Calculated properties

Task: estimate the r²SCAN result for interstitial Au in monoclinic HfO2 (space group P21/c) (net spin 1 μB at charge 0 and 0 μB at charge -1) (remark: one charge is never the lowest (negative U); this method missed its lab check).
Answer: (0/-1) thermodynamic transition level above the valence band edge 2.72 eV and (0/-1) thermodynamic transition level below the conduction band edge 1.87 eV

Q: What does DD-r²SCAN give for a Mo substitutional on Si in 4H-SiC (charge-state-specific ground-state geometry) (remark: not checked against measurements)?
A: The (+1/0) thermodynamic transition level above the valence band edge is 1.25 eV, the rate of change with pressure of E_T − E_V for the (+1/0) level is 10 meV/GPa and the pressure coefficient of the (+1/0) transition level relative to the conduction band, as depth below the CBM is -7 meV/GPa.

Q: What does HSE give for the complex formed by a H interstitial and a P substitutional on Si in β-Si₃N₄ (N↑ − N↓ equivalent to 1 μB at q = +1 and 0 μB at q = 0) (remark: it has rearranged away from the named sites; one charge is never the lowest (negative U))?
A: The (+1/0) thermodynamic transition level above the valence band edge is 1.25 eV and the (+1/0) thermodynamic transition level below the conduction band edge is 4.52 eV.

Task: estimate the r²SCAN+rVV10 with HSE06 band edges result for interstitial Fe in 2H-MoS2 (space group P63/mmc) (remark: a lower state may be missing; less sure for a partly filled d or f shell; a charge may not be stable).
Answer: (+2/+1) thermodynamic transition level above the valence band edge 0.12 eV, (+2/+1) thermodynamic transition level below the conduction band edge 1.36 eV, (0/-1) thermodynamic transition level above the valence band edge 1.29 eV, (0/-1) thermodynamic transition level below the conduction band edge 0.19 eV, (-1/-2) thermodynamic transition level above the valence band edge 1.38 eV and (-1/-2) thermodynamic transition level below the conduction band edge 0.09 eV

Q: What does HSE give for an W atom at an interstitial site inside a suspended 2H-WSe₂ monolayer (remark: such values missed their lab check)?
A: The (+2/+1) thermodynamic transition level above the valence band edge is -0.32 eV, the (+2/+1) thermodynamic transition level below the conduction band edge is 2.40 eV and the (+2/+1) charge transition level relative to the vacuum level is -5.79 eV.